DFT results

Q: What does derived from AMSET without the carriers' screening of phonons (r2SCAN's bands fitted to HSE06's, with spin-orbit coupling), and from the phonons' Boltzmann equation (r2SCAN+rVV10) give for Cd₃Se₂S [Cc, #9]?
A: The zT_max (n-type, 300 K, calculated κ_lat) is 0.0149.

Task: estimate the r2SCAN's bands fitted to HSE06's (with spin-orbit coupling) result for ordered BeGe₀.₅Si₀.₅P₂ [I-4, #82] (temperature: 600, bands: hse06, doping: 21).
Answer: signed HSE06+SOC energy gap of the underlying bands (negative = overlap) 1.55 eV